Simulation summary

crystal  symmetry  system  theory  result
In2SbAsS6Se2  P1  -  HSE06  unit cell dimension a 6.395 Å; b 6.504 Å; unit-cell edge length c 8.537 Å; mass per unit volume 3.662 g/cm³; mean NN distance 2.318 Å
In4Ga2AlAs7  C2  (001) in-plane biaxial strain of +1.6%  HSE06  unit cell dimension a 13.46 Å; b 6.011 Å; unit-cell edge length c 9.221 Å; mass per unit volume 5.164 g/cm³; mean NN distance 2.531 Å; minimum distance from In to its nearest neighbors 2.640 Å
Ag3BrI2  Imm2  -  PBEsol  unit cell dimension a 4.504 Å; b 13.49 Å; unit-cell edge length c 6.304 Å; mass per unit volume 5.699 g/cm³; mean NN distance 2.716 Å
La3Ni4Ga2  C2/m  (100) in-plane biaxial strain of -0.8%  r2SCAN  unit cell dimension a 10.37 Å; b 4.184 Å; unit-cell edge length c 8.144 Å; mass per unit volume 7.506 g/cm³; mean NN distance 2.585 Å; minimum distance from Ni to its nearest neighbors 2.420 Å